We ran HLE16 on a (100) slab of Ag2Se3Si in Cmc2_1 (6.0 Å film) and found that its calculated smallest direct gap is 2.238 eV.
We ran BEEF-vdW on Zn substituting for Si (site 1 of 2) in CaLaAgSi3 in Fmmm (1 in 12) and found that its density of states within about 0.4 eV of the Fermi level is 0.378 states/eV per atom.